Calculated properties

trigonal Sc2Ta2W3Re2 (P-3m1), (11-22) facet by r2SCAN+rVV10 -> surface energy 3.14 J m⁻²
tetragonal Cr2SnO6 (P4_2/mnm), (1 0 1) facet by r2SCAN -> surface energy 1.01 J m⁻²
rhombohedral Zr2WOs3 (R-3m), (0001) facet by r2SCAN -> surface energy 2.92 J m⁻²
orthorhombic Nb2WO8 (Pmmn), (1 0 1) facet by r2SCAN+rVV10 -> surface energy 0.92 J m⁻²